CdZnSi2As4 (space group I-4) by r²SCAN+rVV10 (remark: without LO-TO splitting) -> highest zone-center phonon frequency 399 cm-1